At the AM05 level, AlBLi2Se4 (space group I-4, tetragonal) shows a hole mass (harmonic mean over directions) of 0.466 m_e.
According to HSEsol, CoSnCl5F (space group P1) (remark: doubtful) has a hole mass (harmonic mean over directions) of 2.058 m_e.
At the DFT-r2SCAN level, AsPSnZn (space group R3m, rhombohedral) (remark: doubtful: the gap is so narrow that the bands may be inverted) shows a hole mass (harmonic mean over directions) of 0.118 m_e.
According to DFT-r2SCAN, AgCoSSe (space group Cm, monoclinic) has a hole mass (harmonic mean over directions) of 0.966 m_e and a highest zone-centre vibration of the computed cell of 389.0 cm⁻¹.
At the r2SCAN+D3(BJ) level, S2Se4Sn3 (space group P3m1, trigonal) shows a hole mass (harmonic mean over directions) of 0.604 m_e.
According to DFT-PBEsol, InGaAlN3 (space group Cm) (remark: doubtful) has a hole mass (harmonic mean over directions) of 0.390 m_e.
At the WC level, CaN2Si (space group I-42d, tetragonal) shows a hole mass (harmonic mean over directions) of 1.274 m_e.
At the vdW-DF-C09 level, RbKAg2Se2 (space group P4mm) (remark: doubtful) shows a hole mass (harmonic mean over directions) of 0.330 m_e.